1. stibnite Sb₂S₃, Mo atom occupying a Sb lattice site (MoSb), Wyckoff 4c, CN = 5 (S), d_avg = 2.70 Å: HSE06 hybrid DFT distance from the Mo atom to its nearest neighbour, S (charge +3) 2.20 Å, displacement of the Mo atom from the lattice site (charge +3) 0.28 Å, distance from the Mo atom to its nearest neighbour, S (charge +2) 2.22 Å, displacement of the Mo atom from the lattice site (charge +2) 0.25 Å, distance from the Mo atom to its nearest neighbour, S (charge +1) 2.40 Å, displacement of the Mo atom from the lattice site (charge +1) 0.34 Å